KNbO₃(001) thin-film capacitor (polar tetragonal P4mm phase) with Rh-terminated RhAl(001) electrodes at zero bias (short circuit), 16 cation planes thick, ending in NbO2 below and KO above, CsCl-type RhAl strained to fit the film, abrupt single-domain model, polarized toward the top interface, reached by spontaneous reversal from the opposite polarity | TASK on r²SCAN+rVV10 geometries (remark: not checked against measurements; the electrode is strained by up to 5.6%; sensitive to the k-mesh; carriers spilled into the film in r2SCAN+rVV10, so barriers and fields reflect a pinned band edge, not the interface) | out-of-plane electric field Ez inside the film (negative if antiparallel to P): -1.1 MV/cm
clean monoclinic HfO₂(001) slab, surface Hf atom (bonded to 4 O, and to 2 O of the adsorbate; 0.8 Å below the adsorbate-free surface's top heavy atom) beside intact adsorbed CoCp(CO)2, at a coverage of 0.95/nm² | HSE06 ΔSCF on r²SCAN+rVV10 geometries (remark: its lab check passed, but had no case like this; the surface is metastable, as it has a lower form; a bond of the surface opens; less sure, as electrons probably drifted into a level that the hole pulls down; less sure for a transition metal in a compound) | Hf 4f7/2 core-level shift with respect to the substrate line: -0.07 eV
bare rutile GeO₂(110), ordered monolayer of the sulfonic acid C12H26O3S (R-SO3H → RSO3* + H*, R = dodecyl, H* on a surface anion), 3.74 molecules per square nanometre, with 2 in the computational cell | BEEF-vdW on rev-vdW-DF2 geometries (remark: this kind of calculation missed its lab check; sensitive to the slab's thickness; such changes were mostly too negative) | coating-induced vacuum level shift without band bending: -1.90 eV
low quartz (silicon dioxide), Cd-for-Si substitution (Cd_Si), charge +1, spin 3/2, about C1 symmetry, nucleus: Cd with 5 O at 2.02 to 2.49 Å, part of the defect, 3.08 Å from the atom with the most spin | DFT-HSE06 (remark: a lower, rearranged state exists; the isotropic part lacks core polarization) | principal component of the ¹¹¹Cd A tensor smallest in absolute value: 41.5 MHz | second-largest-magnitude principal value of the ¹¹¹Cd hyperfine tensor: 44.0 MHz | largest-magnitude eigenvalue of the ¹¹¹Cd hyperfine tensor A: 47.8 MHz